Computed values

Crystal & Symmetry & System & Method & Mean atomic volume [Å3/atom] \\
\hline
KLaHfTiO₆ & #216 & at 4 GPa & PET-OMAD-S (machine-learned potential) & 12 \\